Computed values

formula, symmetry, method, result
GaVBr4, C2/m, HSE06, maximum absolute site-projected moment within V spheres 2.54 Bohr magnetons; maximum absolute site-projected moment within Ga spheres 0.28 Bohr magnetons
ScBeB14, Imma, HSE06, maximum absolute site-projected moment within Sc spheres 0.29 Bohr magnetons